[r2SCAN ΔSCF on r2SCAN+rVV10 geometries] clean α-Al2O3(0001) surface, surface Al atom (bonded to 5 O; 1.7 Å below the adsorbate-free surface's top heavy atom) beside the adsorbed product of the step WF5* → WF4* + F* (earlier: WF6 dissociates at its bond to F), surface coverage 0.73 nm⁻² (remark: its lab check passed, but had no case like this; the product may have lower forms): core-level Al 2p3/2 binding-energy shift (relative to the substrate's own line) = 0.85 eV, initial-state part of the Al 2p3/2 shift (relative to the substrate's own line) = 0.74 eV, final-state (screening) part of the Al 2p3/2 shift (relative to the substrate's own line) = 0.11 eV
[PBEsol ΔSCF on r2SCAN+rVV10 geometries] AlN(0001), with three F for every four top Al atoms, surface Al atom (bonded to F and 3 N; 1.7 Å below the adsorbate-free surface's top heavy atom) beside intact adsorbed AlMe2Cl, coverage 1.00 per nm² (remark: its lab check passed, but had no case like this; the slab has an unscreened polarization field; the slab's own field lowers the top's lines by roughly 0.55 eV against the substrate's; at best metastable, as a reacted form is lower; a bond of the surface opens): core-level Al 2p3/2 binding-energy shift (relative to the substrate's own line) = -0.24 eV